1. HfTiO4 (P21), (001) surface, 10.1 Å film: DFT (PBEsol) avg. NN distance r_NN 1.962 Å, slab thickness d between the centres of the outermost atoms 9.316 Å, min. internuclear distance 1.891 Å
2. TaGe2, (0001) film, about 9 Å thick, with Si for the outermost Ge: DFT (PBEsol) avg. NN distance r_NN 2.580 Å, distance between the outermost atomic planes 6.913 Å, distance from a substituent to the closest unsubstituted atom of the slab 2.691 Å
3. Cd3Hg3S3TeSe2 (P31m), (10-10) surface, 6.4 Å film: DFT (PBEsol) avg. NN distance r_NN 2.516 Å, slab thickness d between the centres of the outermost atoms 4.694 Å, min. internuclear distance 2.442 Å
4. (111) AlCo3 surface (Pm-3m), 4.1 Å thin film: DFT (PBEsol) avg. NN distance r_NN 2.394 Å, slab thickness d between the centres of the outermost atoms 2.456 Å, min. internuclear distance 2.355 Å
5. galena (PbS) (Fm-3m), (001) surface, 9.0 Å film: DFT (r2SCAN) avg. NN distance r_NN 2.879 Å, slab thickness d between the centres of the outermost atoms 5.776 Å, min. internuclear distance 2.869 Å
6. HfPt2SSe5 (Cm), 2D slab, 1L nanosheet: PBE+D3(BJ) avg. NN distance r_NN 2.510 Å, distance between the outermost atomic planes 3.240 Å, cell parameter a 3.688 Å, cell parameter along the b axis 18.39 Å
7. O4PbSn3 (Amm2), 2D slab, 2 monolayers: PBE+D3(BJ) avg. NN distance r_NN 2.219 Å, distance between the outermost atomic planes 7.316 Å, mean layer spacing 4.909 Å
8. CNbS2Ta, 2D slab: DFT (r2SCAN) avg. NN distance r_NN 2.334 Å, distance between the outermost atomic planes 5.594 Å, cell parameter a 3.288 Å, cell parameter along the b axis 5.695 Å, mean nearest-neighbour (NN) distance of niobium for a coordination number of 6 2.366 Å, mean nearest-neighbour (NN) distance of tantalum for a coordination number of 6 2.361 Å
9. (11-20) N2SnZn surface (P-6m2), 7.3 Å thin film: DFT (PBEsol) avg. NN distance r_NN 2.047 Å, slab thickness d between the centres of the outermost atoms 5.632 Å, min. internuclear distance 2.000 Å
10. beta-TeO2 (Pbca), sheet, 2 layers: PBE+D3(BJ) avg. NN distance r_NN 1.938 Å, distance between the outermost atomic planes 10.06 Å, mean layer spacing 6.010 Å
11. (001) Pd surface, 11.6 Å thin film: DFT (PBEsol) avg. NN distance r_NN 2.723 Å, slab thickness d between the centres of the outermost atoms 9.606 Å, min. internuclear distance 2.718 Å
12. (010) Al2As3Ga surface (Imm2), 18.3 Å thin film: DFT (r2SCAN) avg. NN distance r_NN 2.445 Å, slab thickness d between the centres of the outermost atoms 16.52 Å, min. internuclear distance 2.419 Å
13. GeP (C2/m), sheet, 2 layers: PBE+D3(BJ) avg. NN distance r_NN 2.356 Å, distance between the outermost atomic planes 10.93 Å, mean layer spacing 6.017 Å
14. Te2Zr (P-3m1), 2D slab, 2 monolayers: PBE+D3(BJ) avg. NN distance r_NN 2.891 Å, distance between the outermost atomic planes 10.27 Å, mean layer spacing 6.604 Å
15. Ge2HSn2, 2D slab, fluorine replacing the outermost hydrogen: DFT (PBE) avg. NN distance r_NN 2.321 Å, distance between the outermost atomic planes 15.26 Å, distance from a substituent to the closest unsubstituted atom of the slab 1.937 Å
16. (010) AlAs2Ga3P2 surface (Cm), 3.9 Å thin film: DFT (PBEsol) avg. NN distance r_NN 2.324 Å, slab thickness d between the centres of the outermost atoms 2.676 Å, min. internuclear distance 2.284 Å
17. (110) AuCu I surface, 4.0 Å thin film: DFT (PBE) avg. NN distance r_NN 2.639 Å, slab thickness d between the centres of the outermost atoms 2.118 Å, min. internuclear distance 2.614 Å
18. (001) Ni3Sn4 surface (C2/m), 15.0 Å thin film: DFT (r2SCAN) avg. NN distance r_NN 2.560 Å, slab thickness d between the centres of the outermost atoms 13.19 Å, min. internuclear distance 2.462 Å
19. (001) NTi surface, 10.6 Å thin film: DFT (PBE) avg. NN distance r_NN 2.080 Å, slab thickness d between the centres of the outermost atoms 8.625 Å, min. internuclear distance 2.009 Å
20. (100) MoSi4W surface (C2/m), 7.9 Å thin film: DFT (PBE) avg. NN distance r_NN 2.551 Å, slab thickness d between the centres of the outermost atoms 6.354 Å, min. internuclear distance 2.541 Å
21. VPt2Se6 (C2/m), sheet, 2 layers: PBE+D3(BJ) avg. NN distance r_NN 2.478 Å, distance between the outermost atomic planes 8.720 Å, mean layer spacing 5.389 Å
22. NaLiAl2S4 (P3m1), (11-20) surface, 7.7 Å film: DFT (PBE) avg. NN distance r_NN 2.299 Å, slab thickness d between the centres of the outermost atoms 7.183 Å, min. internuclear distance 2.111 Å
23. (110) chalcopyrite-type Sb2SnZn surface, 8.9 Å thin film: DFT (r2SCAN) avg. NN distance r_NN 2.681 Å, slab thickness d between the centres of the outermost atoms 7.294 Å, min. internuclear distance 2.611 Å
24. (010) Hg4S2SeTe surface (Cm), 4.3 Å thin film: DFT (PBEsol) avg. NN distance r_NN 2.523 Å, slab thickness d between the centres of the outermost atoms 3.194 Å, min. internuclear distance 2.461 Å
25. (110) In2Pt surface (Fm-3m), 6.8 Å thin film: DFT (PBEsol) avg. NN distance r_NN 2.729 Å, slab thickness d between the centres of the outermost atoms 4.633 Å, min. internuclear distance 2.690 Å
26. (110) Mg3S4Zn surface (P4/mmm), 12.7 Å thin film: DFT (LDA) avg. NN distance r_NN 2.484 Å, slab thickness d between the centres of the outermost atoms 10.43 Å, min. internuclear distance 2.376 Å
27. (111) Pt surface, 6.9 Å thin film: DFT (PBE) avg. NN distance r_NN 2.805 Å, slab thickness d between the centres of the outermost atoms 4.619 Å, min. internuclear distance 2.805 Å
28. (11-20) AsGa3Sb2 surface (P3m1), 6.3 Å thin film: DFT (PBEsol) avg. NN distance r_NN 2.549 Å, slab thickness d between the centres of the outermost atoms 4.902 Å, min. internuclear distance 2.433 Å
29. NiAs-type PtSb (P63/mmc), (10-10) surface, 11.0 Å film: DFT (PBE) avg. NN distance r_NN 2.748 Å, slab thickness d between the centres of the outermost atoms 9.386 Å, min. internuclear distance 2.726 Å
30. gray antimony (Sb), (10-11) slab, 3.6 Å thin film: DFT (PBE) avg. NN distance r_NN 2.987 Å, slab thickness d between the centres of the outermost atoms 1.501 Å, min. internuclear distance 2.987 Å
31. (11-20) CdMgSe2 surface (P3m1), 8.6 Å thin film: DFT (PBE) avg. NN distance r_NN 2.568 Å, slab thickness d between the centres of the outermost atoms 6.975 Å, min. internuclear distance 2.521 Å
32. 2H-Te2V, 2D slab, 2 monolayers: rev-vdW-DF2 avg. NN distance r_NN 2.704 Å, distance between the outermost atomic planes 10.34 Å, mean layer spacing 6.835 Å